Formula  Case  Method  Remark  Gain in potential energy (at 73.3 fs) [eV]  Gain in potential energy (at 115.2 fs) [eV]  Gain in potential energy (at 199.2 fs) [eV]  Gain in potential energy (at 282.2 fs) [eV]  Gain in potential energy (at 360.2 fs) [eV]  Gain in potential energy (at 444.2 fs) [eV]
molybdenum (110) with 0.5 monolayer of adsorbed oxygen in threefold hollow sites, forming a (2×1) superstructure  one impact of a neutral 25 eV Xe atom, normally incident, aim offset 0.1 Å from the highest Mo atom, line passing O (1.1 Å above the top) at 1.77 Å and O (1.1 Å above the top) at 1.78 Å, slab 0 K, depth origin at the host's highest atom, increasing downward, negative above  r²SCAN molecular dynamics  one trajectory, not a mean  10.75  15.52  14.43  8.20  9.85  10.13